Calculated properties

When PF3 (space group Ama2) (at 1 GPa) is calculated with LDA, the theoretical band gap is 5.5 eV.
We ran HSE06 on zinc blende SiGe (+3.6% uniaxial strain along [001]) and found that its average volume per atom is 22 Å³/atom.
When Sc2GaP (space group #63) is calculated with MACE-MPA-0 (machine-learned potential), the E_form is -1.1 eV per atom.
When LaPt4Ag (space group P-6m2) is calculated with PBEsol, the E_form is -0.6 eV per atom.
When SnGeSi6 (space group #6) is calculated with TASK, the theoretical band gap is 0.3 eV.
When Mg4As2O (space group I4/mmm) is calculated with MS-PBEl, the E_form is -1.2 eV per atom.
We ran MS2 on YZn2Ge2 (space group P-3m1) and found that its theoretical band gap is 0.0 eV.
When ZrPd5As (space group #123) is calculated with PBEsol, the incompressibility is 177 GPa.
We ran r2SCAN+D4 on Li2CuGaF6 (space group C2/m) and found that its min. optical phonon freq. at Γ (imag. as negative) is 46.57 1/cm, its one-third of the trace of the high-frequency dielectric tensor is 2.282 and its static refractive index n(0) averaged over directions is 1.511.
We ran r2SCAN on AgCu5 (space group #123) (at 10 GPa) and found that its min. optical phonon freq. at Γ (imag. as negative) is 91.09 1/cm.
When ScZrPd4Ga2 (space group #187) is calculated with MACE-MPA-0 (machine-learned potential), the C44 is 34.42 GPa, the ν (Hill average) is 0.345, the longitudinal acoustic velocity (polycrystalline average) is 4.703 km/s, the speed of sound (shear waves, polycrystal) is 2.286 km/s and the θD from elastic constants is 294.1 K.
We ran PBEsol on ZrNb3C2N2 (space group #156) (remark: without LO-TO splitting) and found that its maximum zone-center phonon frequency (no LO-TO splitting) is 664 1/cm.
We ran AM05 on RbAlSi (space group #187) and found that its θD from elastic constants is 316.5 K.
We ran rVV10 on ZrTe2 (space group R-3m) and found that its average volume per atom is 32 Å³/atom.
We ran PBEsol on AlSiCN (space group #156) (+1.5% biaxial strain in the (11-20) plane) and found that its average volume per atom is 11 Å³/atom.
We ran EAM (force field) on Pt2AuAl (space group P4/mmm) and found that its incompressibility is 207 GPa.